Simulation summary

Crystal	Symmetry	System	Method	Remark	Surface energy per unit area [J/m^2]
Ba4Nb2O9 (10-11) surface	P-62m	-	DFT-PBEsol	-	0.61
Al2PbTe (001) surface	I-42d	-	r2SCAN+rVV10	may be polar	0.79
Zr5Sn3Si	P63/mcm	(11-22) surface	r2SCAN+rVV10	-	1.83
Hf3GaC2	P63/mmc	(10-11) surface	DFT-r2SCAN	-	2.29
AgInS2	Pna21	(110) surface	r2SCAN+rVV10	may be polar	0.58
pseudobrookite O5Sc2Ti (023) surface	-	-	DFT-r2SCAN	-	1.05
CoSc4Zn3 (100) surface	Im-3m	-	DFT-r2SCAN	-	1.67
Ag4Ga4Sr3 (107) surface	Immm	-	DFT-r2SCAN	-	0.73
AuTa2 (100) surface	P4_2/mnm	-	DFT-r2SCAN	-	2.45
ordered Au2Se2.5S0.5 (121) surface	Pmmn	-	DFT-r2SCAN	perhaps lowered by a distortion	0.12
Al3Au2La (20-1) surface	C2/m	-	DFT-r2SCAN	-	1.31
ternary skutterudite Ge3Ir2Se3 (0001) surface	R-3	-	DFT-r2SCAN	-	1.04